DFT results

According to r2SCAN, the (010) facet of HgAg2 in Immm has a surface energy per unit area of 0.8 J/m².

According to r2SCAN, pseudobrookite TiSc2O5 has a formation energy per atom of -3.7 eV atom⁻¹.

According to r2SCAN, BeKN in I4/mmm has a shear modulus of 9 GPa and a modulus of elasticity of 25 GPa.

At the r²SCAN+D4 level, Pt4Te3Se in R3m shows a mean atomic volume of 22 Å3/atom.

At the r2SCAN level, Sr3Ca2ZrIr in P4/nmm shows a formation energy per atom of -0.3 eV atom⁻¹.

At the r²SCAN+rVV10 level, AgTlO2 in P6_3/mmc shows a bulk modulus of 110 GPa.

At the r²SCAN+rVV10 level, Ga5As5H5IBr4 in Cm shows a shear modulus of 16 GPa and a modulus of elasticity of 40 GPa.

According to phonons alone in r²SCAN, at 300 K, Nb2TaO3 in P4/mmm has a r2SCAN electron mean free path at 300 K of 7.1 nm.

At the r²SCAN's bands fitted to HSE06's (with spin-orbit coupling) level, BiSbTe3 in R3m shows an E_g of the adopted band structure in HSE06 with spin-orbit interaction of 0.07 eV.

At the r²SCAN, harmonic level, Sc2AsS in R-3m shows a min. optical phonon freq. at Γ (DFT-r2SCAN, neg. if imag.) of 186 cm^-1, an ω_max(Γ) (r2SCAN, no LO-TO splitting) of 296 cm^-1, a lowest cell-doubling phonon frequency (r2SCAN, negative if imaginary) of 92 cm^-1, a r2SCAN imaginary soft-mode frequency (most negative value, 0 if none) of 0 cm^-1, an upper limit of the r2SCAN phonon spectrum of 296 cm^-1 and an average phonon frequency (r2SCAN) of 204 cm^-1.

According to HSE06, GaAl4P5 in Imm2 has a computed minimum vertical gap between the valence and conduction bands of 2.30 eV and a computed band gap including spin-orbit coupling of 2.24 eV.

At the PBEsol level, the (211) facet of IrRhSc2 in P4/mmm shows a surface energy per unit area of 2.1 J/m².

At the r²SCAN+rVV10 level, Be3ZnSe4 in P3m1 shows a magnetization M of 0.0 Bohr magnetons per atom.

According to r²SCAN, of the electrons alone, at long wavelengths, GeBrCl in R3m has a refractive index anisotropy (Δn) of 0.501 and a n of 2.179.

According to vdW-DF-cx, Na3Se4 in C2 has a computed band gap of 1.0 eV.

At the r²SCAN+U level, Tl2Pb2VO5 in P21/m shows a shear modulus of 10 GPa and a modulus of elasticity of 27 GPa.